Computed values

According to r²SCAN+rVV10, the band of the O-H stretch of hydrogen-bonded OH bonded to Hf and Si (one mode per cell) at the reacting site before the step O-HfCl3* + H2 → O-HfHCl2* + HCl (earlier: HfCl4 binds at O-H and loses Cl as HCl) on Q³ α-cristobalite SiO2(101) surface (4.9 SiOH nm⁻²) (cell area 1.6 nm²) (remark: not checked against measurements) has an absolute IR intensity A per cell (E-field perpendicular to the surface) of 0.2 km/mol.